At the PET-MAD-S 1.6 (machine-learned potential) level, In6P5N (space group C222) shows a heat of formation of -0.28 eV atom⁻¹.

At the PBEsol level, CaBe2As2 (space group P-3m1) shows a heat of formation of -0.64 eV atom⁻¹.

According to vdW-DF-cx, GaAl3NAs3 (space group R3m) (remark: doubtful: it includes the strain energy of another functional's geometry) has a heat of formation of -0.37 eV atom⁻¹.

According to HSE06, Sc2TaRu3Si3 (space group Amm2) has a heat of formation of -0.99 eV atom⁻¹.